DFT results

Task: estimate the PET-MAD-S 1.6 (machine-learned potential) result for rhombohedral Ta$_2$PtCu$_3$ (R$\bar{3}$m).
Answer: formation energy -0.13 eV/atom

Q: What does PET-MAD-S 1.6 (machine-learned potential) give for cubic CaZrH$_6$ (Fm$\bar{3}$m)?
A: The shear modulus (Hill average) is 11.49 GPa, the Young's modulus (Hill average) is 30.34 GPa, the elastic constant C11 is 84.90 GPa, the elastic constant C12 is -0.39 GPa, the elastic constant C44 is 2.70 GPa and the Poisson's ratio (Hill average) is 0.320.

Task: estimate the DFT-r2SCAN result for orthorhombic NbIn$_3$ (Fmmm).
Answer: volume 20.8 Å³/atom

Q: What does MN12-SX give for RbAgH2Cl4 (I222)?
A: The calculated band gap is 4.19 eV.

Q: What does MACE-MPA-0 (machine-learned potential) give for tetragonal LaAgOSe (P4/nmm) (uniaxial strain ε = -1% along [001])?
A: The volume is 20.0 Å³/atom.

Q: What does PET-MAD-S 1.6 (machine-learned potential) give for cubic Rh$_3$Pt (Pm$\bar{3}$m)?
A: The formation energy is -0.07 eV/atom.

Task: estimate the DFT-PBEsol result for CsHS (P21/m) (-1% biaxial strain in the (010) plane) (remark: without LO-TO splitting).
Answer: highest zone-center phonon 2572 cm-1

Q: What does MS-PBEl give for cubic ordered GaSb$_{0.25}$P$_{0.75}$ (P$\bar{4}$3m)?
A: The volume is 22.6 Å³/atom.

Task: estimate the r²SCAN0 result for trigonal ordered GaAs$_{0.5}$Sb$_{0.5}$ (P3m1) (under an applied pressure of 4 GPa).
Answer: calculated smallest direct gap 1.101 eV
As measured, GaAs0.5Sb0.5 (alloy, F-43m) at ambient pressure has a band gap of 0.81 eV.

Q: What does HISS give for tetragonal FrRb$_2$TaO$_4$ (I$\bar{4}$2m)?
A: The electron effective mass is 0.46 m_e.

Task: estimate the EAM (force field) result for tetragonal Ag$_8$Al (I4/mmm).
Answer: bulk modulus 100 GPa

Task: estimate the DFT (LDA) result for cubic HfV$_3$C$_4$ (Pm$\bar{3}$m).
Answer: bulk modulus 308 GPa

Task: estimate the DFT-PBEsol result for Zr2Ti2Pd3PtSi4 (Fmm2).
Answer: volume 17.4 Å³/atom

Task: estimate the DFT-r2SCAN result for cubic ordered Cd$_{0.75}$Zn$_{0.25}$Se (P$\bar{4}$3m).
Answer: formation energy -0.77 eV/atom

Q: What does DFT-HSE06 give for cubic FeCo$_2$Pb (Fm$\bar{3}$m) (in the FeCo$_2$Ge lattice)?
A: The magnetic moment is 1.50 μB/atom.

Q: What does PET-OMAD-S (machine-learned potential) give for trigonal SrZn$_2$P$_2$ (P$\bar{3}$m1)?
A: The bulk modulus is 68 GPa.